{"compound": "HgCd3S4", "space_group": "Amm2", "method": "HSE06", "theoretical band gap [eV]": 1.58}
{"compound": "Fr4K2ICl5", "space_group": "P-3m1", "method": "HSE06", "mean electron mass [m_e]": 0.41}
{"compound": "Cu5Co2Al", "space_group": "C2/m", "method": "r²SCAN", "density of states within about 0.2 eV of the Fermi level [states/eV per atom]": 0.389, "spin polarisation near the Fermi level [%]": -23.44, "largest spin moment on one atom [μB]": 1.690}
{"compound": "InPd6Te", "space_group": "P4/mmm", "system": "+2% uniaxial strain along [110]", "method": "optB88-vdW", "volume [Å³/atom]": 17.2}